Computed values

Calculations on a Zn atom (bonded to 4 O at 1.85 to 2.05 Å) in amorphous In-Ga-Zn oxide (In:Ga:Zn = 1:3:2) (defect-free, quenched sample 1) with r²SCAN with semicore states (remark: such values missed their lab check; a learned potential made the glass) yield a ⁶⁷Zn quadrupole coupling constant (C_Q) of -28.8 MHz.
With HSE06 on r²SCAN geometries, we obtain for a Zn atom (bonded to 4 O; 3.91 Å from the defect) at interstitial H (charge -1; as H on metal; nearest metals Zn at 1.6 Å, In at 1.9 Å, Zn at 2.6 Å, Ga at 3.0 Å and In at 3.3 Å) in non-crystalline InGaZnO₄ (remark: such values missed their lab check; a learned potential made the glass; usually not the lowest form at this charge; the sign means little, as η is near 1) a ⁶⁷Zn quadrupole coupling constant (C_Q) of -18.1 MHz.
Calculations on a Zn atom (bonded to 3 O; to 4 O without the defect; 2.06 Å from the defect) at an O vacancy holding two H (charge +2; as one H on metal and a hydroxyl; the missing O was bonded to 1 Ga and 3 Zn; nearest metals Zn at 1.8 Å, Zn at 1.9 Å, Zn at 2.1 Å, Ga at 2.4 Å and In at 3.4 Å) in non-crystalline In–Ga–Zn oxide with [In]:[Ga]:[Zn] = 1:2:1 with r2SCAN meta-GGA (remark: such values missed their lab check; a learned potential made the glass; the sign means little, as η is near 1) yield a ⁶⁷Zn quadrupole coupling constant (C_Q) of 39.8 MHz and a η (EFG) of 0.99.
Calculations on a Zn atom (bonded to 4 O; 2.49 Å from the defect) at interstitial H (charge -1; as a hydroxyl; nearest metals Zn at 2.3 Å, Zn at 2.3 Å, Zn at 2.4 Å, Zn at 2.5 Å and Zn at 2.7 Å) in amorphous In-Zn-O with In:Zn = 1:3 with LAK on r²SCAN geometries (remark: such values missed their lab check; a learned potential made the glass; it may ionize in a larger cell; metals trap two of the electrons, and in HSE06 such forms are almost never as stable as charge +1; includes a lasting rearrangement of the glass) yield a ⁶⁷Zn quadrupole coupling constant (C_Q) of 13.5 MHz.
Calculations on a Zn atom (bonded to 5 O; to 4 O without the defect; 2.66 Å from the defect) at interstitial H (charge -1; as a hydroxyl; nearest metals Ga at 2.3 Å, In at 2.4 Å, In at 2.6 Å, Zn at 2.7 Å and In at 2.7 Å) in non-crystalline In–Ga–Zn oxide with [In]:[Ga]:[Zn] = 4:1:1 with r2SCAN meta-GGA (remark: such values missed their lab check; a learned potential made the glass; metals trap two of the electrons, and in HSE06 such forms are almost never as stable as charge +1) yield a ⁶⁷Zn quadrupole coupling constant (C_Q) of 30.5 MHz and a η (EFG) of 0.20.
With LAK on r²SCAN geometries, we obtain for a Zn atom (bonded to 5 O; 2.45 Å from the defect) at interstitial H (charge -1; as a hydroxyl; nearest metals Zn at 2.5 Å, Zn at 2.6 Å, Zn at 2.7 Å, Ga at 2.8 Å and Ga at 2.8 Å) in amorphous In-Ga-Zn oxide (In:Ga:Zn = 1:3:6) (remark: such values missed their lab check; a learned potential made the glass; metals trap two of the electrons, and in HSE06 such forms are almost never as stable as charge +1) a ⁶⁷Zn quadrupole coupling constant (C_Q) of 12.1 MHz.
Calculations on a Zn atom (bonded to 4 O; 3.85 Å from the defect) at interstitial H (charge +1; as a hydroxyl; nearest metals In at 2.5 Å, In at 2.7 Å, In at 2.7 Å, Zn at 2.8 Å and Zn at 2.9 Å) in amorphous In-Zn-O with In:Zn = 1:1 with HSE06 on r²SCAN geometries (remark: such values missed their lab check; a learned potential made the glass; includes a lasting rearrangement of the glass) yield a ⁶⁷Zn quadrupole coupling constant (C_Q) of 11.8 MHz.
With HSE06 on r²SCAN geometries, we obtain for a Zn atom (bonded to 4 O; 2.53 Å from the defect) at an O vacancy holding two H (charge +2; as one H on metal and a hydroxyl; the missing O was bonded to 2 Ga and 1 Zn; nearest metals Ga at 1.8 Å, Ga at 1.9 Å, Zn at 2.3 Å, Zn at 2.7 Å and Zn at 3.6 Å) in amorphous Ga-Zn oxide (Ga:Zn = 1:2) (remark: such values missed their lab check; a learned potential made the glass) a ⁶⁷Zn quadrupole coupling constant (C_Q) of 20.2 MHz.
With LAK on r²SCAN geometries, we obtain for a Zn atom (bonded to 4 O; 2.59 Å from the defect) at interstitial H (charge +1; as a hydroxyl; nearest metals Zn at 2.3 Å, Zn at 2.4 Å, Zn at 2.4 Å, Zn at 2.6 Å and Zn at 2.7 Å) in non-crystalline In–Ga–Zn oxide with [In]:[Ga]:[Zn] = 1:1:4 (remark: such values missed their lab check; a learned potential made the glass; includes a lasting rearrangement of the glass) a ⁶⁷Zn quadrupole coupling constant (C_Q) of 27.7 MHz.
Calculations on a Zn atom (bonded to 5 O; 3.73 Å from the defect) at an O vacancy (charge +2; the missing O was bonded to 2 Ga and 1 Zn; nearest metals Zn at 2.0 Å, Ga at 2.2 Å, Ga at 2.3 Å, Ga at 2.5 Å and Ga at 3.3 Å) in non-crystalline In–Ga–Zn oxide with [In]:[Ga]:[Zn] = 2:1:1 with r2SCAN meta-GGA (remark: such values missed their lab check; a learned potential made the glass) yield a ⁶⁷Zn quadrupole coupling constant (C_Q) of -21.3 MHz and a η (EFG) of 0.47.
With HSE06 on r²SCAN geometries, we obtain for a Zn atom (bonded to 4 O at 1.97 to 2.05 Å) (the lower in coupling of 2 such) in non-crystalline In–Ga–Zn oxide with [In]:[Ga]:[Zn] = 5:1:6 (defect-free, melt-quenched sample 1) (remark: such values missed their lab check; a learned potential made the glass) a ⁶⁷Zn quadrupole coupling constant (C_Q) of -19.2 MHz.
Calculations on a Zn atom (bonded to 5 O; 3.87 Å from the defect) at an O vacancy (charge 0; the missing O was bonded to 2 In and 2 Zn; nearest metals In at 2.0 Å, In at 2.2 Å, Zn at 2.6 Å, Zn at 3.1 Å and In at 3.7 Å) in non-crystalline In–Ga–Zn oxide with [In]:[Ga]:[Zn] = 2:1:2 with HSE06 on r²SCAN geometries (remark: such values missed their lab check; a learned potential made the glass; it may ionize in a larger cell) yield a ⁶⁷Zn quadrupole coupling constant (C_Q) of 21.5 MHz.
Calculations on a Zn atom (bonded to 4 O; 3.50 Å from the defect) at an O vacancy holding one H (charge +1; as H on metal; the missing O was bonded to 2 Ga and 1 Zn; nearest metals Zn at 1.9 Å, Ga at 2.1 Å, Ga at 2.2 Å, Ga at 3.2 Å and Zn at 3.2 Å) in amorphous Ga-Zn-O with Ga:Zn = 1:1 with r2SCAN meta-GGA (remark: such values missed their lab check; a learned potential made the glass) yield a ⁶⁷Zn quadrupole coupling constant (C_Q) of -27.0 MHz and a η (EFG) of 0.63.
Calculations on a Zn atom (bonded to 4 O; 3.50 Å from the defect) at interstitial H (charge -1; as H on metal; nearest metals Zn at 1.7 Å, In at 2.0 Å, Zn at 3.0 Å, In at 3.0 Å and Zn at 3.5 Å) in amorphous In-Ga-Zn oxide (In:Ga:Zn = 2:1:3) with LAK on r²SCAN geometries (remark: such values missed their lab check; a learned potential made the glass; usually not the lowest form at this charge) yield a ⁶⁷Zn quadrupole coupling constant (C_Q) of -25.6 MHz.
Calculations on a Zn atom (with a share of the trapped electrons; neighbours O at 1.95, 1.98 and 2.37 Å; nearest metal Zn at 2.41 Å; 2.38 Å from the defect) at interstitial H (charge -1; as a hydroxyl; nearest metals Zn at 2.4 Å, Zn at 2.4 Å, Zn at 2.6 Å, Zn at 2.6 Å and Zn at 2.7 Å) in amorphous Ga-Zn oxide (Ga:Zn = 1:5) with r2SCAN meta-GGA (remark: such values missed their lab check; a learned potential made the glass; metals trap two of the electrons, and in HSE06 such forms are almost never as stable as charge +1; includes a lasting rearrangement of the glass) yield a ⁶⁷Zn quadrupole coupling constant (C_Q) of 34.1 MHz and a η (EFG) of 0.61.
Calculations on a Zn atom (bonded to 3 O; to 4 O without the defect; 2.57 Å from the defect) at an O vacancy holding one H (charge -1; as H on metal; the missing O was bonded to 2 In and 2 Zn; nearest metals In at 1.7 Å, Zn at 1.9 Å, Zn at 2.0 Å, Zn at 2.6 Å and Zn at 3.3 Å) in non-crystalline In–Ga–Zn oxide with [In]:[Ga]:[Zn] = 1:1:2 with HSE06 on r²SCAN geometries (remark: such values missed their lab check; a learned potential made the glass; it may ionize in a larger cell; metals trap two of the electrons, and in HSE06 such forms are almost never as stable as charge +1; includes a lasting rearrangement of the glass) yield a ⁶⁷Zn quadrupole coupling constant (C_Q) of 56.5 MHz.